Within r2SCAN, the (100) surface plane of In2Nb5 (C2/m) (5.0 Å film) is found to have a vacuum work function of 3.7 eV.
Within HISS, the (10-10) surface plane of C2TiW (P31m) (5.9 Å film) is found to have a vacuum work function of 5.5 eV.
The (111) surface plane of CrV (Fd-3m) (16.6 Å film) was studied in LDA, where its vacuum work function equals 4.2 eV.
Within SCAN+rVV10, a (001) surface slab of CaRhSn2 (about 15 Å thick) is found to have a vacuum work function of 4.1 eV.
Within r2SCAN+SOC, the (11-20) surface plane of C2SbSiTi4 (P-6m2) (6.2 Å film) is found to have a vacuum work function of 3.5 eV.
Within optB88-vdW, the (0001) surface plane of Cu3IrRh3 (P63/m) (10.8 Å film) is found to have a vacuum work function of 5.4 eV.
Within MGGAC, the (110) surface plane of Al2LaSc (P4/mmm) (10.0 Å film) is found to have a vacuum work function of 2.9 eV.
The (111) surface plane of L12 Al3U (4.9 Å film) was studied in HSE06 (remark: not the ground state), where its vacuum work function equals 3.6 eV.
Within r2SCAN, the (11-20) surface of PdNiAuIn2 (P3m1) (4.4 Å film) is found to have a vacuum work function of 4.4 eV.
Within r2SCAN, the (100) surface plane of CN2NbTi2 (I4mm) (6.1 Å film) is found to have a vacuum work function of 3.3 eV.
The (110) surface plane of CuInPd4 (C2/m) (10.4 Å film) was studied in r2SCAN+rVV10, where its vacuum work function equals 4.7 eV.
Within LDA, the (10-10) surface plane of Ge3Ir2Ti3 (P-62m) (18.3 Å film) is found to have a vacuum work function of 4.9 eV.
Within LDA, the (100) surface of MgSnP (P4/nmm) (8.8 Å film) (remark: doubtful) is found to have a vacuum work function of 3.8 eV.
The (001) surface plane of Ba9Ga4 (I4/m) (8.4 Å film) was studied in r2SCAN, where its vacuum work function equals 2.4 eV.
Within r2SCAN+SOC, the (10-11) surface plane of RhRu (P-3m1) (9.0 Å film) is found to have a vacuum work function of 4.7 eV.
Within HISS, a (100) surface slab of Ga2Pt2Zn (about 14 Å thick (on the ordered crystal's own axes), with Al for the outermost Ga) is found to have a vacuum work function of 4.9 eV.
The (110) surface plane of NbRhRuSc (F-43m) (11.2 Å film) was studied in r2SCAN-L, where its vacuum work function equals 4.1 eV.
The (10-10) surface plane of GeMn2 (P63/mmc) (7.1 Å film) was studied in HISS (remark: doubtful), where its vacuum work function equals 3.8 eV.
Within MS-B86bl, the (110) surface plane of AgAl2Ti (P4mm) (10.5 Å film) is found to have a vacuum work function of 4.0 eV.
Within r2SCAN, the (0001) surface of Sr2PtSn6 (P-3m1) (18.0 Å film) (remark: doubtful: the cells may differ in a second way, such as a distortion that only some of them made, so their differences needn't come from the stated change) is found to have a vacuum work function of 4.5 eV.
The (110) surface plane of CuGaY2 (P4/mmm) (9.7 Å film) was studied in PBEsol, where its vacuum work function equals 3.5 eV.
The (010) surface plane of CrTiV4 (C2/m) (10.4 Å film) was studied in optB88-vdW, where its vacuum work function equals 4.2 eV.
Within HSE06, the (110) surface plane of Ag3PdSc4 (P4/mmm) (11.8 Å film) is found to have a vacuum work function of 3.5 eV.
The (100) surface plane of Ni2Sb2Sr (P4/nmm) (8.9 Å film) was studied in MGGAC, where its vacuum work function equals 4.0 eV.